Simulation summary

DFT (PBEsol) gives Zn2ScAl3O8 in R-3m a hole mass (harmonic mean over directions) of 1.309 m_e, a shear modulus (Hill average) of 93.88 GPa, a Young's modulus (Hill average) of 241.1 GPa, an elastic constant C11 of 320.0 GPa and an elastic constant C12 of 115.2 GPa.